{"formula": "InGaZnO4 in a low-density amorphous state at 4.75 g/cm³", "case": "Ga atom (neighbours O at 1.80, 1.82, 1.86 and 1.88 Å; nearest metal Ga at 2.75 Å; 4.09 Å from the defect) at interstitial H (charge 0; as H on metal; nearest metals Zn at 1.6 Å, Ga at 3.5 Å, Ga at 4.1 Å, Ga at 4.2 Å and In at 4.4 Å)", "xc": "HSE06 on r2SCAN geometries", "remark": "a learned potential made the glass; this form is never the stable one in HSE06", "s-projected atomic spin population (PAW sphere) [electrons]": 0.000, "on-site p spin magnetisation within the PAW radius [electrons]": 0.003, "d contribution to the atomic spin moment inside the PAW sphere [electrons]": 0.003}